compound & symmetry & case & functional & remark & result \\
\hline
C$_4$H$_{20}$B$_4$Cl$_2$N$_2$O$_6$ & P-1, triclinic & at p = 2 GPa & HSE06+D3 & - & mean atomic volume 8.4 Å³/atom \\
Ag$_2$ZnSiO$_4$ & I-4, tetragonal & - & r2SCAN0 & - & spectral reflectance at 589 nm 8.589 %; index of refraction n for 589 nm light 1.829; 589 nm extinction coefficient 0.000; index of refraction n for 193 nm light 2.000; 193 nm extinction coefficient 0.279 \\
UFeAs$_2$ & P4/nmm, tetragonal & - & PBEsol & - & net magnetic moment μ 0.09 Bohr magnetons per atom \\
MnFe6 & C2/m & - & N12 & not the ground state; doubtful: it includes the strain energy of another functional's geometry & E$_{form}$ 0.08 eV per atom \\
MgZnSn2As4 & Fmm2 & - & r2SCAN0 & doubtful: it includes the strain energy of another functional's geometry & E − E(I-4 ordering) 8.534 meV atom⁻¹ \\
BaSeP$_2$O$_8$ & C2/m, monoclinic & (001) biaxial strain, ε = -1.5% & PBEsol & - & mean atomic volume 13.6 Å³/atom \\
FeRh$_2$In & P4/mmm, tetragonal & - & PET-OMat-S (machine-learned potential) & without LO-TO splitting & maximum zone-center phonon frequency (no LO-TO splitting) 228 cm⁻¹ \\
WFe$_3$ & P4/mmm, tetragonal & - & r2SCAN & - & mean atomic volume 12.6 Å³/atom \\